Q: What does HSE06 (partly with r²SCAN force constants) + T-matrix give for a tellurium-on-carbon substitution (TeC) in 4H-SiC (4H structure, k site of the C sublattice, charge-neutral defect) (remark: not checked against measurements; from a small supercell, whose images affect the defect strongly)?
A: The ν_res for phonon scattering is 4.0 THz.